{"compound": "FeAl/BP (001)", "method": "r2SCAN with HSE06 band edges", "remark": "this method failed a lab check: a barrier's change between two contacts on one III–V crystal; this method failed a lab check: a barrier's change between two nitrides or other such compounds on Si or Ge", "Schottky barrier to the conduction band [eV]": 1.07, "Schottky barrier to the valence band [eV]": 0.88}
{"compound": "Rh (001)/ZrO2 (110) (polar orthorhombic hafnia structure)", "method": "r2SCAN+rVV10 with HSE06 band edges", "Schottky barrier to the conduction band [eV]": 2.51}